DFT results

DFT (LDA) predicts that Mg2SiGeO6 (R3) has a density of 4.501 g/cm³, a mean distance to the nearest neighbour of 1.840 Å, a lattice constant a of 4.821 Å, a lattice constant c of 13.49 Å, a mean distance from Si to its 6 nearest neighbours of 1.800 Å and a mean distance from Ge to its 6 nearest neighbours of 1.894 Å.
DFT (PBEsol) predicts that Pb3SnSSe2Te (Pmmm) has a density of 7.748 g/cm³, a mean distance to the nearest neighbour of 2.990 Å, a lattice constant a of 4.298 Å, a lattice constant b of 6.122 Å, a lattice constant c of 8.615 Å and a mean distance from Pb to its 6 nearest neighbours of 3.059 Å.